Calculated properties

Formula  Space group  Case  Method  Remark  Result
AgF2  #71  (010) biaxial strain, ε = +3%  r2SCAN+D3(BJ)  doubtful  unit-cell parameter b 4.246 Å; relative change in the (010) interplanar spacing -4.417 %
TeS  P1  -  PBEsol  doubtful  unit-cell parameter b 4.161 Å; min. S–1NN distance 2.096 Å